formula & system & functional & remark & ΔE$_{seg}$(In) relative to the middle of the film, < 0 if favorable [eV per In] \\
\hline
vacuum-separated HfO$_{2}$ (001) slab containing 6 cation layers and constructed from the monoclinic structure (space group P21/c) & 2×1 cell, bare, 2 In and 1 V_O per 53 Å² cell with In substituted for Hf, dopants in the outermost cation layer & one-shot HSE06 on r2SCAN+rVV10 orbitals and geometries & the same calculation in r2SCAN+rVV10 missed its lab check & -1.004 \\
(100)-oriented freestanding β-Ga$_{2}$O$_{3}$ (C2/m) film 6 cation layers thick & 1 substitutional In on Ga sites per 35 Å² cell, first cation layer, no adsorbates, 2×1 in-plane supercell, hkl relative to a 12.2 Å × 3.0 Å × 5.8 Å cell & one-shot HSE06 on r2SCAN+rVV10 orbitals and geometries & the same calculation in r2SCAN+rVV10 missed its lab check & -0.387 \\